Calculated properties

| crystal | symmetry | method | result |
|---|---|---|---|
| monoclinic Y<sub>6</sub>Ge<sub>3</sub>Se<sub>2</sub>S | #12 | DFT (r2SCAN) | mean Bader charge (Y) 1.77 e; mean Bader charge (Ge) -2.05 e; mean Bader charge (Se) -1.47 e; mean Bader charge (S) -1.53 e |
| rhombohedral RbPu<sub>3</sub>I<sub>8</sub> | #166 | r²SCAN+rVV10 | states at the Fermi level per eV per atom of its element (Pu 6d) 0.094; states at the Fermi level per eV per atom of its element (Pu 5f) 4.33; states at the Fermi level per eV per atom of its element (I 5p) 0.051 |
| SrCaAu2In4 | Amm2 | DFT (r2SCAN) | field gradient Vzz (Sr) 5.03 ×10²¹ V/m²; field gradient's asymmetry (Sr) 0.62; quadrupole coupling size (Sr) 37.1 MHz; highest NQR line (Sr) 5.98 MHz; field gradient Vzz (Ca) 1.87 ×10²¹ V/m²; field gradient's asymmetry (Ca) 0.75 |
| monoclinic Rb<sub>2</sub>CeNp<sub>2</sub>S<sub>6</sub> | #12 | r²SCAN+rVV10 | magnetisation 0.28 T |